First-principles data

Mg5O2Te3 (I-4m2) by rMS-RPBEl → m_h* (harmonic average over directions) 0.572 mₑ
rhombohedral MgCaLi2Br6 (R3) by EV93 → m_h* (harmonic average over directions) 1.127 mₑ
NaIrTe2 (R3m) by DFT (LDA) → m_h* (harmonic average over directions) 0.472 mₑ
Al5P4As (Imm2) by DFT (r2SCAN) → m_h* (harmonic average over directions) 0.451 mₑ
SrSiAs2 (I-42d) by mBEEF → m_h* (harmonic average over directions) 0.353 mₑ
monoclinic TlAg2CsCl4 (P2/m) by AK13 (remark: doubtful) → m_h* (harmonic average over directions) 2.197 mₑ
rhombohedral LaH2Br (R-3m) by DFT (LDA) → m_h* (harmonic average over directions) 0.272 mₑ, Hill shear modulus 23.07 GPa, aggregate Young's modulus Y (VRH) 57.97 GPa, C11 121.9 GPa, C12 37.46 GPa
hexagonal Fr3OI (P6_3/mmc) by DFT (r2SCAN) (remark: doubtful) → m_h* (harmonic average over directions) 2.436 mₑ